RPBE run on Cu₂GeTe₂Se (Imm2, no. 44) (remark: −3.36 eV on another face) finished: adsorption energy of H less that of OOH by RPBE = -3.77 eV